{"formula": "F-43m GaP(110) on P2/c GdTaO4(010), fit 2", "xc": "r2SCAN+rVV10 with HSE06 band edges", "remark": "4f levels left out", "valence band offset (GaP relative to GdTaO4) [eV]": 3.62, "conduction band offset (GaP relative to GdTaO4) [eV]": 0.226}
{"formula": "Fm-3m Al(111) on Fd-3m C(111), fit 4", "xc": "r2SCAN+rVV10", "shortest interfacial contact distance [Å]": 2.05}
{"formula": "Fd-3m TiW(100) [bcc (100)]/Fm-3m KBr(100) interface", "xc": "r2SCAN+rVV10 with HSE06 band edges", "remark": "this method failed a lab check: a barrier's change between two metals on one substrate", "n-type Schottky barrier [eV]": 0.726, "p-type Schottky barrier [eV]": 4.79}
{"formula": "Ag(111) on TiO2(101) (rutile structure)", "xc": "r2SCAN+rVV10", "remark": "this method failed a lab check: a work of adhesion's change between two substrates", "work of separation [J/m^2]": 0.750, "work of adhesion (capped at twice the metal surface energy) [J/m^2]": 0.753, "contact angle (CA) [deg]": 113}
{"formula": "single-layer WSi2N4 in contact with Ti(11-20)", "xc": "r2SCAN+rVV10 with HSE06 band edges", "remark": "this method failed a lab check: a barrier's change between two contacts, against spectra", "n-type Schottky barrier [eV]": 0.115, "p-type Schottky barrier [eV]": 2.58}
{"formula": "P4/mmm FePt(001) on Fm-3m KCl(100)", "xc": "r2SCAN+rVV10", "shortest interfacial contact distance [Å]": 2.76, "interface dipole [eV]": 1.53}
{"formula": "P-3m1 Ag2F(10-10)/P42/mnm SnO2(110) interface, lattice match 2", "xc": "r2SCAN+rVV10 with HSE06 band edges", "remark": "this method failed a lab check: a barrier's change between two metals on one substrate", "n-type Schottky barrier [eV]": -0.00111, "p-type Schottky barrier [eV]": 2.85}
{"formula": "Pna21 ZnSiN2(010)/Pnna GeAsSe(001), lattice match 2", "xc": "r2SCAN+rVV10 with HSE06 band edges", "valence band offset (ZnSiN2 relative to GeAsSe) [eV]": -0.233, "conduction band offset (ZnSiN2 relative to GeAsSe) [eV]": 2.37}
{"formula": "Pm-3m FeRh(100)/C2/m Ga2O3(100) interface", "xc": "r2SCAN+rVV10 with HSE06 band edges", "remark": "this method failed a lab check: a barrier's change between two metals on one substrate", "n-type Schottky barrier [eV]": 0.0743, "p-type Schottky barrier [eV]": 4.09}
{"formula": "I41/amd ThCl4(001)/Ibam SiSe2(010)", "xc": "r2SCAN+rVV10 with HSE06 band edges", "valence band offset (ThCl4 relative to SiSe2) [eV]": -1.20, "conduction band offset (ThCl4 relative to SiSe2) [eV]": 1.22}
{"formula": "Pm-3m KMgF3(100)/R-3m Ba2NF(10-14)", "xc": "r2SCAN+rVV10 with HSE06 band edges", "valence band offset (KMgF3 relative to Ba2NF) [eV]": -5.76, "conduction band offset (KMgF3 relative to Ba2NF) [eV]": 2.20}
{"formula": "P-3m1 Nd2O3(0001)/I4/mmm Bi2O2Se(101) stack", "xc": "r2SCAN+rVV10", "work of separation [J/m^2]": 0.502, "shortest interfacial contact distance [Å]": 2.22, "interface dipole [eV]": 0.997}
{"formula": "C2221 BaNb2O6(001)/R-3m KLaO2(0001) stack", "xc": "r2SCAN+rVV10", "work of separation [J/m^2]": 1.51, "shortest interfacial contact distance [Å]": 2.14}
{"formula": "ThBaN2", "sg": "P63/mmc", "xc": "r²SCAN", "formation energy per atom [eV per atom]": -1.43}
{"formula": "P4/nmm PbClF(001)/R-3m KSmS2(0001) stack", "xc": "r2SCAN+rVV10", "work of separation [J/m^2]": 0.184, "shortest interfacial contact distance [Å]": 3.29, "interface dipole [eV]": 1.31}
{"formula": "Fm-3m YSb(100)/P4/nmm PrOCl(001) stack", "xc": "r2SCAN+rVV10", "remark": "this method failed a lab check: work of separation", "work of separation [J/m^2]": 0.322}
{"formula": "Pna21 ZnGeN2(010)/F-43m GaP(100)", "xc": "r2SCAN+rVV10 with HSE06 band edges", "valence band offset (ZnGeN2 relative to GaP) [eV]": -0.958, "conduction band offset (ZnGeN2 relative to GaP) [eV]": 0.0940}
{"formula": "F-43m ZnS(110)/P-4m2 Ga2AsP(100) [zincblende (110)]", "xc": "r2SCAN+rVV10 with HSE06 band edges", "valence band offset (ZnS relative to Ga2AsP) [eV]": -1.37, "conduction band offset (ZnS relative to Ga2AsP) [eV]": 0.270}
{"formula": "ZrN", "sg": "P63/mmc", "measured": "ZrN (B1, Fm-3m): density 7.3 g/cm³ (X-ray); ZrN (NaCl type, Fm-3m): cohesive energy 7.25 eV per atom", "xc": "r²SCAN", "D_calc [g/cm3]": 7.23, "E_compound − E_competing phases [meV/atom]": -92, "cohesive energy (E_coh) [eV per atom]": 7.19, "density of states at the Fermi level [per eV per atom]": 0.10}
{"formula": "P21/c LaVO4(010)/Pnma Sr2Sn(001) stack", "xc": "r2SCAN+rVV10", "work of separation [J/m^2]": 0.837, "shortest interfacial contact distance [Å]": 2.28, "interface dipole [eV]": 0.865}
{"formula": "Pm-3m NiAl(110) on Pm-3m BaSnO3(110)", "xc": "r2SCAN+rVV10", "remark": "this method failed a lab check: work of separation", "work of separation [J/m^2]": 2.00}
{"formula": "CoNi", "sg": "Pmma", "xc": "GGA-PBEsol", "bulk elastic modulus [GPa]": 238}
{"formula": "Ta2N3F", "sg": "C2/m", "xc": "r²SCAN", "modulus of rigidity [GPa]": 57, "Young's modulus E [GPa]": 148}
{"formula": "P42/nmc ZrO2(001)/P42/nmc HfO2(001), lattice match 2", "xc": "r2SCAN+rVV10 with HSE06 band edges", "valence band offset (ZrO2 relative to HfO2) [eV]": 0.0542, "conduction band offset (ZrO2 relative to HfO2) [eV]": -0.558}